Computed values

* dried amorphous SiO2, with strained, exposed Si and 1.4 free OH per nm², N atom (in C6H18MoN3; bonded to 2 C and Mo; one of 3 alike) of reacted Mo(NMe2)4 (split into C6H18MoN3 (on O) and C2H6N (on Si)), coverage 0.69 per nm²: r²SCAN ΔSCF on r²SCAN+rVV10 geometries (remark: its lab check passed, but had no case like this; one small patch, and a learned potential made the glass; the surface is metastable, as it has a lower form; other products may be lower) binding energy E_b of the nitrogen 1s level with respect to the vacuum level of the surface without adsorbates (calibrated to one measured line) 403.26 eV
* pristine NiAl(110), N atom (bonded to 2 C and Hf, and to Al of the surface; one of 2 alike) of intact adsorbed Hf(NMe2)4, θ = 1.08 nm⁻²: r²SCAN ΔSCF on r²SCAN+rVV10 geometries (remark: its lab check passed, but had no case like this) N 1s binding energy (referenced to the Fermi level, calibrated to one measured line) 398.16 eV
* hydroxylated m-HfO2(-111) slab with 2.3 singly coordinated and 2.3 bridge-bonded OH groups per nm² of surface, N atom (in C8H20HfN2; bonded to 2 C and Hf) of the adsorbed product of the step O-H* + O-Hf(NEt2)3* → (O)2Hf(NEt2)2* + HNEt2 (earlier: Hf(NEt2)4 binds at O-H and loses NEt2 as HNEt2), θ = 0.76 nm⁻²: HSE06 ΔSCF on r²SCAN+rVV10 geometries (remark: its lab check passed, but had no case like this; the product may have lower forms) binding energy E_b of the nitrogen 1s level with respect to the vacuum level of the surface without adsorbates (calibrated to one measured line) 402.41 eV
* NH-terminated TiN(111) (1 ML of NH on the sites of the next N layer), surface N atom (bonded to 3 Ti, and to Ti of the adsorbate; level with the adsorbate-free surface's top heavy atom) beside the adsorbed product of the step N-H* + TiCl4 → N-TiCl3* + HCl, θ = 1.08 nm⁻²: r²SCAN ΔSCF on r²SCAN+rVV10 geometries (remark: its lab check passed, but had no case like this; an idealized termination; the product may have lower forms) N 1s binding energy (referenced to the Fermi level, calibrated to one measured line) 396.07 eV, ΔE_B(N 1s) relative to the substrate line -1.15 eV, initial-state component of the N 1s binding energy shift with respect to the substrate line -1.09 eV, ΔBE_final(N 1s) vs. substrate peak -0.06 eV
* clean Mo(110), N atom (in C5H15N2Si; bonded to 2 C and Si) of reacted SiMe2(NMe2)2 (split into C5H15N2Si (on Mo) and CH3 (on Mo)), θ = 0.89 nm⁻²: PBEsol ΔSCF on r²SCAN+rVV10 geometries (remark: its lab check passed, but had no case like this; other products may be lower; the hole is probably overscreened in this small cell) N 1s binding energy (referenced to the Fermi level, calibrated to one measured line) 398.60 eV
* clean Ru(0001), N atom (bonded to 2 C and Hf) of intact adsorbed Hf(NEtMe)4, θ = 0.63 nm⁻²: r²SCAN ΔSCF on r²SCAN+rVV10 geometries (remark: its lab check passed, but had no case like this; the hole is probably overscreened in this small cell; a charge-transfer final state, so the main line may lie higher) N 1s binding energy (referenced to the Fermi level, calibrated to one measured line) 397.88 eV
* gaseous dimethylamine (HNMe2), N atom (bonded to H and 2 C), isolated molecule: RPBE ΔSCF on r²SCAN+rVV10 geometries N 1s binding energy (referenced to the vacuum level, calibrated to one measured line) 404.84 eV, shift in N 1s core ionisation energy relative to nitrogen attached to 3 H in NH3 gas -0.68 eV
* β-Si3N4(0001) slab terminated by 6.0 NH2 and 6.0 NH per square nanometer of surface, N atom (in CH5GaN; bonded to 2 H and Ga; accepting 2 H bonds from N, donating an H bond to N) of the adsorbed product of the step N-GaMe2* + NH3 → N-GaMe(NH2)* + CH4 (earlier: GaMe3 binds at N-H and loses Me as CH4), θ = 0.67 nm⁻²: r²SCAN ΔSCF on r²SCAN+rVV10 geometries (remark: its lab check passed, but had no case like this; the product may have lower forms) binding energy E_b of the nitrogen 1s level with respect to the vacuum level of the surface without adsorbates (calibrated to one measured line) 401.23 eV, ΔE_B(N 1s) relative to the substrate line 0.81 eV, initial-state component of the N 1s binding energy shift with respect to the substrate line 0.21 eV, ΔBE_final(N 1s) vs. substrate peak 0.60 eV